Crystal	Space group	Case	Theory	Remark	Highest phonon wavenumber at q = 0 (without LO–TO splitting) [cm-1]
Au5Ag	No. 65	+0.5% strain applied along the [010] axis	DFT (PBEsol)	without LO-TO splitting	158